crystal; case; method; remark; DOS(EF) of cation plane 1 [per eV per cation]; DOS(EF) of cation plane 2 [per eV per cation]; DOS(EF) of cation plane 3 [per eV per cation]; DOS(EF) of cation plane 4 [per eV per cation]; DOS(EF) of cation plane 5 [per eV per cation]; DOS(EF) of cation plane 6 [per eV per cation]
Mo(110)/wz-Al0.67Sc0.33N(0001)/Mo(110) heterostructure under short-circuit conditions; 8 cation planes thick, ordered alloy with zigzag chains of the rarer cation, bcc Mo strained to fit the film, abrupt single-domain model, polarized from bottom to top, with one N moved from the film's outermost layer into the electrode at the bottom interface, one per 83 Å², neutral cell, planes counted from the interface that the polarization points away from; r2SCAN+rVV10; not checked against measurements; 0.046; 0.0052; 0.00056; 9.7e-05; 0.00025; 0.0013